Simulation summary

Q: What does DFT-LDA give for Hf4TiNbN6 (space group P3m1)?
A: The volume per atom is 10.7 Å^3/atom.